First-principles data

With r2SCAN+rVV10, we obtain for the band of the O-H stretch of hydrogen-bonded OH bonded to Si (one mode per cell) at the reacting site after the step O-HfCl3* + H2S → O-HfCl2(SH)* + HCl (earlier: HfCl4 binds at O-H and loses Cl as HCl) on low-cristobalite SiO2(101) (single-silanol coverage: 4.9 nm⁻²) (1.6 nm² cell) (remark: the product may have lower forms) a mean bond length ⟨r⟩ of the stretching bonds of 0.980 Å, a Cartesian force constant of the bonded pair projected onto the bond axis of 40.0 eV/Å² and a hydrogen-to-sulfur distance in the hydrogen bond of 2.23 Å.